DFT results

| Crystal | Space group | Case | Theory | Remark | Result |
|---|---|---|---|---|---|
| tetragonal I5In4Rb | No. 87 | (110) slab, t_film = 7.7 Å | PBEsol | - | surface energy 0.12 J/m2 |
| tetragonal Cu5Mo | No. 123 | palladium atom occupying a copper lattice site (site 2 of 3), 1 of 45 replaced | PBEsol | doubtful | substitution energy -0.20 eV |
| orthorhombic Cu2GeMn | No. 63 | - | SevenNet-0 (machine-learned potential) | - | shear modulus (Hill average) 20.48 GPa; Young's modulus (Hill average) 57.68 GPa; highest zone-centre vibration of the computed cell 223.3 cm⁻¹; energy of mixing from Mn3Ge and Cu3Ge in the P63/mmc structure 41.23 meV/atom; Poisson's ratio (Hill average) 0.408; longitudinal speed of sound in a polycrystal 4.008 km/s |
| rhombohedral MgO6WZn2 | No. 146 | aluminum atom occupying a zinc lattice site (3-fold site), 1 of 8 replaced | r²SCAN+D3(BJ) | - | net spin moment of the cell 1 μB; largest spin moment on one atom 0.173 μB |